DFT results

A surface Si atom (bonded to 3 C, and to Br of the adsorbate; level with the adsorbate-free surface's top heavy atom) beside reacted HBr (split into Br (on Si) and H (on C)) on non-passivated (11-20) surface of 4H-SiC (coverage 0.93 per nm²) was studied in PBEsol ΔSCF on r²SCAN+rVV10 geometries (remark: its lab check passed, but had no case like this; other products may be lower), where its core-level Si 2p3/2 binding energy (from the vacuum level of the adsorbate-free surface, calibrated to one measured line) equals 105.58 eV and its core-level Si 2p3/2 binding-energy shift (relative to the substrate's own line) equals 0.01 eV.
Within HSE06 ΔSCF on r²SCAN+rVV10 geometries, a Si atom (bonded to 3 H, and to O of the surface) of intact adsorbed SiH3Cl on hydroxylated m-HfO2(-111) with terminal and bridging OH coverages of 2.3 and 2.3 nm⁻² (coverage 0.76 per nm²) (remark: its lab check passed, but had no case like this; partly dissociated, with a bond stretched by over 18%; at best metastable, as a reacted form is lower) is found to have a core-level Si 2p3/2 binding energy (from the vacuum level of the adsorbate-free surface, calibrated to one measured line) of 106.33 eV.
Within r²SCAN ΔSCF on r²SCAN+rVV10 geometries, a surface Si atom (bonded to 3 N; 0.1 Å below the adsorbate-free surface's top heavy atom; one of 2 alike) beside reacted SiH4 (split into SiH3 (on N) and H (on Si)) on bare β-Si3N4 (10-10) surface (coverage 0.76 per nm²) (remark: its lab check passed, but had no case like this; other products may be lower) is found to have a core-level Si 2p3/2 binding energy (from the vacuum level of the adsorbate-free surface, calibrated to one measured line) of 108.43 eV, a core-level Si 2p3/2 binding-energy shift (relative to the substrate's own line) of 1.04 eV, an initial-state part of the Si 2p3/2 shift (relative to the substrate's own line) of 1.03 eV and a final-state (screening) part of the Si 2p3/2 shift (relative to the substrate's own line) of 0.01 eV.
Within PBEsol ΔSCF on r²SCAN+rVV10 geometries, a surface Si atom (bonded to F and 3 O, and to N of the adsorbate; 1.2 Å below the adsorbate-free surface's top heavy atom) beside intact adsorbed SiMe2(NMe2)2 on α-cristobalite SiO2(101) with 4.9 F per nm² (coverage 0.61 per nm²) (remark: its lab check passed, but had no case like this) is found to have a core-level Si 2p3/2 binding energy (from the vacuum level of the adsorbate-free surface, calibrated to one measured line) of 109.13 eV and a core-level Si 2p3/2 binding-energy shift (relative to the substrate's own line) of -0.37 eV.
Within r²SCAN ΔSCF on r²SCAN+rVV10 geometries, a surface Si atom (bonded to Si and 2 Ge, and to Cl of the adsorbate; 0.4 Å below the adsorbate-free surface's top heavy atom) beside reacted TiCl4 (split into Cl3Ti (on Ge and Si) and Cl (on Si)) on (100)-oriented Si0.5Ge0.5 with a bare surface (tilted dimers, p(2×2) superstructure) (coverage 0.82 per nm²) (remark: its lab check passed, but had no case like this; one random arrangement of the alloy; other products may be lower) is found to have a core-level Si 2p3/2 binding energy (from the vacuum level of the adsorbate-free surface, calibrated to one measured line) of 104.75 eV, a core-level Si 2p3/2 binding-energy shift (relative to the substrate's own line) of 0.54 eV, an initial-state part of the Si 2p3/2 shift (relative to the substrate's own line) of 0.39 eV and a final-state (screening) part of the Si 2p3/2 shift (relative to the substrate's own line) of 0.15 eV.
A Si atom (in ClH2Si; bonded to 2 H and Cl, and to F of the surface) of reacted SiH2Cl2 (split into ClH2Si (on Al and F) and Cl (on Al)) on AlN(0001) with 3/4 ML of F (1 ML = one per top-layer Al atom) (coverage 1.00 per nm²) was studied in r²SCAN ΔSCF on r²SCAN+rVV10 geometries (remark: its lab check passed, but had no case like this; the slab has an unscreened polarization field; the slab's own field lowers the top's lines by roughly 0.55 eV against the substrate's; other products may be lower), where its core-level Si 2p3/2 binding energy (from the vacuum level of the adsorbate-free surface, calibrated to one measured line) equals 109.82 eV.
Within RPBE ΔSCF on r²SCAN+rVV10 geometries, a surface Si atom (bonded to 3 Co and 2 Si, and to Cl and W of the adsorbate; level with the adsorbate-free surface's top heavy atom; one of 2 alike) beside intact adsorbed WCl5 on pristine CoSi2(111) terminated by a complete Si–Co–Si triple layer (coverage 0.91 per nm²) (remark: its lab check passed, but had no case like this; may be in another magnetic state; at best metastable, as a reacted form is lower) is found to have a core-level Si 2p3/2 binding energy (from the Fermi level, calibrated to one measured line) of 99.47 eV and a core-level Si 2p3/2 binding-energy shift (relative to the substrate's own line) of -0.03 eV.
Within HSE06 ΔSCF on r²SCAN+rVV10 geometries, a surface Si atom (bonded to 2 Cl, and to 2 F of the adsorbate; 2.4 Å above the adsorbate-free surface's top heavy atom) beside reacted ClF3 (split into Cl (on Si), 2 × F (on Si) and Cl2FSi (with Cl2Si from the slab, with no bond to the surface)) on Si(111):Cl with a single Cl on every topmost Si atom (coverage 0.87 per nm²) (remark: other products may be lower) is found to have a core-level Si 2p3/2 binding energy (from the vacuum level of the adsorbate-free surface, calibrated to one measured line) of 109.91 eV and a core-level Si 2p3/2 binding-energy shift (relative to the substrate's own line) of 4.69 eV.
Within r²SCAN ΔSCF on r²SCAN+rVV10 geometries, a Si atom (in C5H13O2Si; bonded to 2 O and C, and to W of the surface) of reacted Si(nPr)(OMe)3 (split into C5H13O2Si (on W) and CH3O (on W)) on clean W(110) (coverage 0.67 per nm²) (remark: its lab check passed, but had no case like this; other products may be lower) is found to have a core-level Si 2p3/2 binding energy (from the Fermi level, calibrated to one measured line) of 100.81 eV.